Simulation summary

Bi3GaS6 [Cmc21] was studied in strained cells' levels (r2SCAN, without spin-orbit coupling), where its holes' deformation potential equals 3.2 eV.

Within strained cells' levels (r2SCAN, without spin-orbit coupling), orthorhombic TiSnO4 [Cmmm] is found to have a holes' deformation potential of 1.2 eV.

rhombohedral TiGeO3 [R-3] was studied in strained cells' levels (r2SCAN, without spin-orbit coupling), where its holes' deformation potential equals 2.0 eV.

Within strained cells' levels (r2SCAN, without spin-orbit coupling), tetragonal NaGaS2 [I-42d] is found to have a holes' deformation potential of 1.3 eV.

trigonal Mg2Ga2Te2S3 [P-3m1] (temperature: 600, bands: hse06, carriers: holes, doping: 19) was studied in strained cells' levels (r2SCAN, without spin-orbit coupling), where its holes' deformation potential equals 2.7 eV.

Within strained cells' levels (r2SCAN, without spin-orbit coupling), rhombohedral zinc thioindate (ZnIn2S4) [R3m] is found to have a holes' deformation potential of 3.0 eV.

Within strained cells' levels (r2SCAN, without spin-orbit coupling), stannite CuZn2InS4 is found to have a holes' deformation potential of 1.2 eV.

MgCd7O8 [P3m1] was studied in strained cells' levels (r2SCAN, without spin-orbit coupling), where its holes' deformation potential equals 0.9 eV.